First-principles data

[RPBE] diffusion of the pair of substitutional Al and a vacancy on Si sites along the Σ11 (113)[1-10] symmetric tilt grain boundary in fluorite CoSi2 (remark: not checked against measurements): energy change on moving the defect from bulk CoSi₂ to the boundary (negative if energetically favourable) = -1.99 eV
[DD-PBE0 on HSE06 geometries] wurtzite GaN (P6₃mc), Re incorporated on the Ga sublattice (ReGa), charge +1, spin 1/2, about Cs symmetry, nucleus: Ga with 4 N at 1.93 to 1.98 Å, 3.25 Å from the atom with the most spin, mean of 2 alike: ⁶⁹Ga quadrupolar coupling constant C_Q = 15.4 MHz, spin-up minus spin-down electron count in the atom's Voronoi cell = 0.001 electrons